A C–Al defect pair (CSi–AlSi) in β-silicon nitride [P6$_3$/m, #176] (M$_{tot}$ = 1 μ_B at q = -2, M$_{tot}$ = 0 μ_B at q = -3) was studied in DD-r²SCAN (remark: the pair isn't bound at some charges; such values missed their lab check), where its Franck–Condon energy E$_{FC}$ in final charge state -2, from the ground-state geometry of initial charge state -3 equals 2.05 eV, its Huang-Rhys parameter for charge state -2, from the relaxed geometry of charge state -3 equals 38, its effective phonon energy ħΩ in charge state -2, along the -2/-3 configuration coordinate equals 50 meV, its Franck–Condon energy E$_{FC}$ in final charge state -3, from the ground-state geometry of initial charge state -2 equals 1.98 eV, its Huang-Rhys parameter for charge state -3, from the relaxed geometry of charge state -2 equals 22 and its effective phonon energy ħΩ in charge state -3, along the -2/-3 configuration coordinate equals 85 meV.
*MoF$_5$ → *MoF$_4$ + *F on Mo(110) predosed with aluminum to 14.3 atoms nm⁻² (cell cross-section 1.12 nm^2) was studied in harmonic transition-state theory on rev-vdW-DF2 (remark: this method missed its lab check on clean surfaces' barriers; an adsorbed state may be short-lived; it may split as it lands; may be too fast, as any rise to the separated fragments isn't counted), where its log10 of the forward rate constant in s⁻¹ at 200 °C equals 12.5, its log10 of the forward rate constant in s⁻¹ at 300 °C equals 12.5 and its log10 of the forward rate constant in s⁻¹ at 400 °C equals 12.5.
An O atom (bonded to 2 Ga and 2 Zn; 3.08 Å from the defect) at an O vacancy (charge +2; the missing O was bonded to 2 In and 1 Zn; nearest metals In at 2.2 Å, In at 2.3 Å, Zn at 2.5 Å, Zn at 2.9 Å and Ga at 3.5 Å) in amorphous indium gallium zinc oxide with an atomic ratio of In:Ga:Zn = 2:1:2 was studied in r²SCAN (remark: not checked against measurements; a learned potential made the glass; without the cell's charged background, about 0.2 eV higher per unit of positive charge; with the core hole its sign may differ), where its initial-state chemical shift of the O 1s binding energy from its mean in the defect-free film equals 0.78 eV and its initial-state chemical shift of the O 1s XPS binding energy from the same atom's defect-free value equals 0.31 eV.
Within LAK on r²SCAN geometries, an O atom (bonded to 3 In and 1 Zn; 3.37 Å from the defect) at an O vacancy holding one H (charge -1; as H on metal; the missing O was bonded to 3 In and 1 Zn; nearest metals In at 1.6 Å, In at 2.0 Å, Zn at 2.1 Å, In at 2.7 Å and In at 3.4 Å) in amorphous indium gallium zinc oxide with an atomic ratio of In:Ga:Zn = 5:1:3 (remark: such values missed their lab check; a learned potential made the glass; it may ionize in a larger cell; metals trap two of the electrons, and in HSE06 such forms are almost never as stable as charge +1) is found to have a ¹⁷O quadrupole coupling C_Q (eQV_zz/h) of -1.77 MHz.
phosphorus segregated at the Ru(0001)∥N-terminated wz-AlN(000$\bar{1}$) coincidence interface (one solute per 0.76 nm² of interface, lattice-matched at 4:3 surface cells with a 30° twist, mismatch strain of 0.5% and 0.5% taken up by AlN) was studied in r²SCAN (remark: this method missed its lab check; an idealized interface, with no sites tried inside the AlN), where its Δ(2γ_int) per solute atom in the Rice-Wang model, solute on the Ru fracture surface (negative = embrittling) equals -0.82 eV and its ΔW$_{sep}$ (solute on the Ru fracture surface) equals -0.17 J/m^2.
Within HSE06 ΔSCF on r²SCAN geometries, the nearest metal to an H on metal at an O vacancy holding one H (charge +1) in amorphous indium gallium zinc oxide with an atomic ratio of In:Ga:Zn = 2:1:3 (remark: not checked against measurements; a learned potential made the glass; without the cell's charged background, about 0.2 eV higher per unit of positive charge; some sites include a lasting rearrangement of the glass) is found to have a minimum Zn 2p core-level binding-energy shift over 10 Zn sites (relative to the Zn mean in the defect-free film) of -0.21 eV and a Zn 2p core-level binding energy shift relative to the Zn average in the defect-free film (maximum over 10 sites where the atom is Zn) of 0.61 eV.
Within HSE, substitutional vanadium on the B site in c-boron nitride (remark: this method missed its lab check on levels) is found to have an emission bandwidth at room temperature for electron capture by a center of charge +1 of 0.63 eV.
Within HSE06 at r²SCAN's lattice, a H–Ta defect pair (H$_\text{i}$–Ta$_\text{Hf}$) in ordered Hf$_{0.5}$Zr$_{0.5}$O$_2$ [Pc, #7] (polar orthorhombic phase, Hf and Zr in alternate (001) planes, charge -1, C1 symmetry, local vibrational mode: the 3rd highest of 3) is found to have a harmonic vibrational frequency of 1016 cm⁻¹.
Within RPBE//rev-vdW-DF2, the reaction SiHF3* → SiHF2* + F* on Rh(100) (remark: it probably has a faster way to split; DFT didn't follow the whole path; the reactant is unbound in this method, so this means little) is found to have an E$_a$ from the adsorbed reactant of 1.08 eV.
Within r²SCAN on r²SCAN+rVV10 geometries, intact adsorbed Co2(CO)8 on clean Si-Co-Si trilayer-terminated CoSi$_2$(111) (at a coverage of 0.91/nm²) (remark: at best metastable, as a reacted form is lower) is found to have a Φ_(surface+adsorbate) of 4.86 eV.
a single Mn adatom at an A step (with a square microfacet) of Zn(0001) was studied in transition-state theory on PBEsol with r²SCAN+rVV10's prefactor (remark: the same calculation in r2SCAN+rVV10 missed its lab check on barriers; the adatom is metastable, as it's lower once it enters or rearranges the surface; the prefactor is assumed, and may be tenfold off), where its terrace hopping rate per path at 25 °C equals 4.6e+09 s⁻¹, its terrace hopping rate per path at 100 °C equals 1.6e+10 s⁻¹ and its terrace hopping rate per path at 250 °C equals 7.1e+10 s⁻¹.
SiH$_2$I$_2$ on Ru/Si-terminated CsCl-type RuSi(110) precovered with 12.3 O atoms per square nanometre (cell cross-section 0.97 nm^2) was studied in rev-vdW-DF2 (remark: this method missed its lab check on clean surfaces; the surface itself rearranges; the layer rearranges into a lower form than its reference; it may split as it lands; the search may have missed a lower arrangement of the layer; may include a further rebuilding of the surface; it binds differently on the clean surface), where its change in adsorption energy relative to the clean surface (positive = weaker binding) equals 1.29 eV.
Within LAK ΔSCF on r²SCAN geometries, an In atom (neighbours O at 2.10, 2.18, 2.23, 2.27 and 2.37 Å; H at 1.74 Å; nearest metal Zn at 3.14 Å; 1.74 Å from the defect) at interstitial H (charge -1; as H on metal; nearest metals In at 1.7 Å, In at 1.8 Å, In at 2.7 Å, Zn at 3.4 Å and Zn at 3.6 Å) in amorphous InZnO_x (In/Zn = 5/1) (remark: not checked against measurements; a learned potential made the glass; usually not the lowest form at this charge; without the cell's charged background, about 0.2 eV higher per unit of positive charge) is found to have a core-electron binding energy shift ΔCEBE of In 3d from the In mean in the defect-free film of 0.06 eV.
Within optB86b-vdW on r²SCAN geometries, Cr diffusion via vacancies in Pd$_2$Si (palladium silicide) [P$\bar{6}$2m, #189] (at a Pd lattice site with a paired Pd vacancy, rich limits bounded by the pure elements or by spontaneously forming vacancies, no competing compounds included) (remark: the same calculation in r2SCAN missed its lab check; diffusion in real samples may be far faster) is found to have an activation energy of diffusion with equilibrium vacancies, Pd-rich of 2.75 eV and an activation energy of diffusion with equilibrium vacancies, Si-rich of 1.74 eV.
A Zn atom (bonded to 5 O; 2.35 Å from the defect) at interstitial H (charge -1; as a hydroxyl; nearest metals Zn at 2.2 Å, Zn at 2.4 Å, Zn at 2.5 Å, In at 3.0 Å and In at 3.1 Å) in amorphous indium gallium zinc oxide with an atomic ratio of In:Ga:Zn = 3:2:1 was studied in r²SCAN (remark: not checked against measurements; a learned potential made the glass; the structure isn't a minimum in HSE06; it may ionize in a larger cell; metals trap two of the electrons, and in HSE06 such forms are almost never as stable as charge +1; without the cell's charged background, about 0.2 eV higher per unit of positive charge; with the core hole its sign may differ), where its initial-state chemical shift of the Zn 1s binding energy from its mean in the defect-free film equals -0.04 eV and its initial-state chemical shift of the Zn 1s XPS binding energy from the same atom's defect-free value equals -0.05 eV.
Within LAK ΔSCF on r²SCAN geometries, a Zn atom (with a share of the trapped electrons; neighbours O at 1.99, 2.15 and 2.16 Å; nearest metal Zn at 2.76 Å; 1.79 Å from the defect) at an O vacancy (charge 0; the missing O was bonded to 4 Zn; nearest metals Zn at 1.5 Å, Zn at 1.8 Å, Zn at 1.9 Å, Zn at 2.5 Å and Zn at 3.3 Å) in amorphous GaZnO_x (Ga/Zn = 1/5) (remark: not checked against measurements; a learned potential made the glass) is found to have a core-electron binding energy shift ΔCEBE of Zn 2p from the Zn mean in the defect-free film of 0.51 eV.
a Pbcn-phase Hf$_{0.5}$Zr$_{0.5}$O$_2$ supercell with substitutional doping of 3.12 Y per 100 cations and 1.56 H per 100 anions (fully relaxed, single Zr$_{16}$Hf$_{15}$YO$_{63}$H SQS) was studied in r²SCAN (remark: not checked against measurements), where its shortest axis of the pseudocubic unit cell equals 4.967 Å, its intermediate edge length of the pseudocubic cell equals 5.227 Å and its pseudocubic long-axis length equals 5.717 Å.
Within rev-vdW-DF2, O2 adsorbed on bare Ag(111) (coverage 0.87 per nm², intact) is found to have a shortest bond length between an O atom of the adsorbate and an Ag atom of the surface of 2.37 Å.
Si$_2$Cl$_6$* dissociation to 2 SiCl$_3$* on the Si-terminated (112) surface of tetragonal MoSi$_2$ with 12.1 F adatoms per nm² (cell cross-section 1.24 nm^2) was studied in harmonic transition-state theory on rev-vdW-DF2 (remark: this method missed its lab check on clean surfaces' barriers; the surface itself rearranges; may include a further rebuilding of the surface; only an estimate, as no saddle converged; may be too fast, as any rise to the separated fragments isn't counted), where its log10 of the forward rate constant in s⁻¹ at 200 °C equals -16.3, its log10 of the forward rate constant in s⁻¹ at 300 °C equals -11.0, its log10 of the forward rate constant in s⁻¹ at 400 °C equals -7.3 and its common logarithm of the reaction probability per surface collision from the gas phase at 300 °C, layer blocking not included equals -23.5.
A Zn atom (with a share of the trapped electrons; neighbours O at 1.93, 1.99 and 2.15 Å; nearest metal Zn at 2.36 Å; 2.96 Å from the defect) at interstitial H (charge -1; as a hydroxyl; nearest metals Zn at 2.2 Å, Zn at 2.5 Å, Zn at 2.6 Å, In at 2.8 Å and In at 2.9 Å) in amorphous InZnO_x (In/Zn = 1/2) was studied in r²SCAN ΔSCF (remark: not checked against measurements; a learned potential made the glass; it may ionize in a larger cell; metals trap two of the electrons, and in HSE06 such forms are almost never as stable as charge +1; without the cell's charged background, about 0.2 eV higher per unit of positive charge), where its core-electron binding energy shift ΔCEBE of Zn 2p from the Zn mean in the defect-free film equals -0.77 eV.
Pt_Al in NiAl(100) (Al-terminated, top-plane site) was studied in rev-vdW-DF2, where its vertical position of Pt above the clean surface's outermost atoms equals 0.05 Å, its off-center displacement of Pt equals 0.05 Å, its Pt–Al nearest-neighbour distance equals 2.64 Å, its Pt–Ni nearest-neighbour distance equals 2.65 Å, its Pt Bader charge equals -1.66 e and its maximum displacement of the host atoms equals 0.24 Å.
Within ωB97M-V//ωB97X-D3(BJ), the gas-phase dissociation PdCpH⁺ (rearranged) → PdH + Cp⁺ (remark: not checked against measurements; unsure, as CCSD(T) disagrees) is found to have an energy of dissociation at 0 K of 3.91 eV.
A H–Se defect pair (H$_\text{i}$–Se$_\text{S}$) in 2H-molybdenum disulfide [P6$_3$/mmc, #194] (2H polytype, at the measured lattice, charge +1, C3v symmetry, local vibrational mode: the highest of 2, mainly a stretch of S-H) was studied in RPBE, where its harmonic vibrational frequency equals 2385 cm⁻¹.
Within r²SCAN, a Ga atom (with a share of the trapped electrons; neighbours O at 1.84, 1.86 and 1.87 Å; nearest metal In at 2.58 Å; 1.82 Å from the defect) at an O vacancy holding one H (charge -1; as H on metal; the missing O was bonded to 1 In and 2 Ga; nearest metals Ga at 1.8 Å, In at 2.1 Å, Ga at 2.1 Å, Ga at 3.4 Å and Ga at 3.6 Å) in amorphous InGaO_x (In/Ga = 1/5) (remark: not checked against measurements; a learned potential made the glass; metals trap two of the electrons, and in HSE06 such forms are almost never as stable as charge +1; without the cell's charged background, about 0.2 eV higher per unit of positive charge; with the core hole its sign may differ) is found to have an initial-state chemical shift of the Ga 1s binding energy from its mean in the defect-free film of -0.59 eV and an initial-state chemical shift of the Ga 1s XPS binding energy from the same atom's defect-free value of -0.10 eV.
Substitutional Ir on the Ge site (IrGe) in rutile germanium dioxide [P4$_2$/mnm, #136] (M$_{tot}$ = 1 μ_B at q = 0, M$_{tot}$ = 0 μ_B at q = -1) was studied in HSE, where its mass-weighted displacement ΔQ between charge states 0 and -1 equals 0.80 amu^½ Å and its maximum atomic displacement between charge states 0 and -1 equals 0.06 Å.
Within ωB97M-V//ωB97X-D3(BJ), gaseous RhCp(vtms) (name: (cyclopentadienyl)(vinyltrimethylsilane)rhodium) is found to have a C 2p character of the orbital vacated on vertical ionization of 51 %, a Rh 4d character of the orbital vacated on vertical ionization of 43 % and an rms radius of the hole orbital for vertical ionization of 2.0 Å.
Within B2GP-PLYP-D3(BJ)//ωB97X-D3(BJ), the gas-phase dissociative ionization e⁻ + S(NHMe)(NEtMe) → S(NEtMe)⁺ + NHMe + 2 e⁻ (remark: not checked against measurements) is found to have a thermodynamic threshold energy at 0 K of 9.71 eV.
Within r²SCAN+rVV10//rev-vdW-DF2, the reaction N2H4* → NH2NH* + H* on Ir(111) precovered with 1.9 acac per nm² (1.61 nm² cell, acac: acetylacetonate) (remark: not checked against measurements) is found to have a reaction energy for separately adsorbed reactants and products of -0.18 eV.
Within PBEsol on r²SCAN geometries, the recoil ejection of RuCl from the surface of pristine Ru(0001) after an uptake of 4.0 Cl atoms nm⁻² (kick along the outward normal to the group fragment of 1 Ru and 1 Cl as a whole with ligands that it shared with its neighbours, which has 9 Ru-Ru and 2 Cl-Ru bonds to the surface and whose Ru lies 1.95 Å below the highest atom, 0.76 nm² cell at 0 K) (remark: the same calculation in r2SCAN missed its lab check on differences between elements' cohesive energies) is found to have a frozen-atom removal energy (to take neutral fragment of 1 Ru and 1 Cl far away with every atom frozen) of 10.38 eV.
Within r²SCAN with a full core hole, an O atom (neighbours Ga at 1.86 Å (which has 4 O), Ga at 1.90 Å (5 O), Ga at 2.02 Å (6 O)) in glassy Ga$_2$O$_3$ (quenched sample no. 8, free of defects, convolved with a 1 eV broadening function, energies calibrated on the observed peak of ZnO) (remark: not checked against measurements; a learned potential made the glass) is found to have an O K-edge XANES peak height (absolute cross section, peak 1 of 3) of 1.21 Mb, an O K-edge XAS peak cross-section (peak 2 of 3) of 1.19 Mb and an O K-edge XANES peak cross-section (peak 3 of 3) of 0.34 Mb.
The band of the Si-O stretch of OH bonded to Si (mixed with the bend of OH bonded to Si; motion of the slab's own bonds; the higher in wavenumber of 2 such; one mode per cell) at the reacting site after the step O-SiMe3* + MoO2Cl2 → O-MoO2Cl* + SiMe3Cl (earlier: SiMe3(NMe2) binds at O-H and loses NMe2 as HNMe2) on α-cristobalite SiO2(101) with 4.9 single silanols per nm² (1.6 nm² cell) was studied in rev-vdW-DF2 (remark: such values missed their lab check in r2SCAN+rVV10; the product may have lower forms), where its harmonic frequency equals 961 cm⁻¹.
Within r²SCAN + SOC, intermetallic ScPtGa [Pnma, #62] (remark: not checked against measurements) is found to have an areal ballistic conductance for transport normal to the (111) plane of 0.536 ×10¹⁵ S/m² and an average Sharvin conductance per unit area over all plane orientations of 0.511 ×10¹⁵ S/m².